According to r²SCAN+rVV10, the etch step *Ga + *NH2 + HI(g) → *Ga-I + NH3(g) (HI turning NH2 into NH3) on GaN(10-10), with one NH2 on each top Ga and one H on each top N (0.99 nm² cell) has a highest occupied level of the slab (before the step, relative to vacuum) of -5.09 eV, a lowest unoccupied level of the slab (before the step, relative to vacuum) of -2.53 eV, a highest occupied level of the slab (after the step, with any gaseous product gone, relative to vacuum) of -5.55 eV and a lowest unoccupied level of the slab (after the step, with any gaseous product gone, relative to vacuum) of -2.98 eV.